First-principles data

When a Ga atom (bonded to 4 O; 3.36 Å from the defect) at interstitial H (charge +1; as a hydroxyl; nearest metals Ga at 2.4 Å, Ga at 2.5 Å, Ga at 2.9 Å, Ga at 3.1 Å and Zn at 3.3 Å) in non-crystalline Ga-Zn oxide of metal composition Ga:Zn = 5:1 is calculated with r2SCAN meta-GGA (remark: not checked against measurements; a learned potential made the glass; without the cell's charged background, about 0.2 eV higher per unit of positive charge; with the core hole its sign may differ), the initial-state Ga 1s core-level binding energy shift relative to the Ga average in the defect-free film is 0.21 eV and the defect-induced initial-state shift in the Ga 1s binding energy of the same atom is 0.17 eV.
When a Ga atom (with a share of the trapped electrons; neighbours O at 1.86, 1.94 and 1.95 Å; nearest metal Ga at 2.53 Å; 1.42 Å from the defect) at an O vacancy with one H 2.6 Å away (charge -1; as H on metal; the missing O was bonded to 3 Ga; the metals nearest to the vacant site are Ga at 1.4 Å, Ga at 1.6 Å, Ga at 2.2 Å, Ga at 3.4 Å and Zn at 3.4 Å) in non-crystalline Ga-Zn oxide of metal composition Ga:Zn = 2:1 is calculated with r2SCAN meta-GGA (remark: not checked against measurements; a learned potential made the glass; metals trap two of the electrons; without the cell's charged background, about 0.2 eV higher per unit of positive charge; with the core hole its sign may differ), the initial-state Ga 1s core-level binding energy shift relative to the Ga average in the defect-free film is -0.06 eV and the defect-induced initial-state shift in the Ga 1s binding energy of the same atom is -0.28 eV.
When a Ga atom (bonded to 5 O; 3.07 Å from the defect) at interstitial H (charge -1; as H on metal; nearest metals Ga at 1.6 Å, Ga at 2.2 Å, Ga at 2.6 Å, In at 2.8 Å and Ga at 3.1 Å) in non-crystalline In-Ga oxide of metal composition In:Ga = 1:2 is calculated with r2SCAN meta-GGA (remark: not checked against measurements; a learned potential made the glass; usually not the lowest form at this charge; without the cell's charged background, about 0.2 eV higher per unit of positive charge; with the core hole its sign may differ), the initial-state Ga 1s core-level binding energy shift relative to the Ga average in the defect-free film is 0.20 eV and the defect-induced initial-state shift in the Ga 1s binding energy of the same atom is 0.01 eV.
We ran r2SCAN meta-GGA on a Ga atom (bonded to 4 O; 3.02 Å from the defect) at an O vacancy holding one H (charge -1; as H on metal; the missing O was bonded to 3 Ga; nearest metals Ga at 1.7 Å, Ga at 1.8 Å, Ga at 2.2 Å, In at 3.2 Å and Ga at 3.4 Å) in non-crystalline In-Ga oxide of metal composition In:Ga = 1:5 (remark: not checked against measurements; a learned potential made the glass; metals trap two of the electrons, and in HSE06 such forms are almost never as stable as charge +1; without the cell's charged background, about 0.2 eV higher per unit of positive charge; with the core hole its sign may differ) and found that its initial-state Ga 1s core-level binding energy shift relative to the Ga average in the defect-free film is -0.23 eV and its defect-induced initial-state shift in the Ga 1s binding energy of the same atom is 0.04 eV.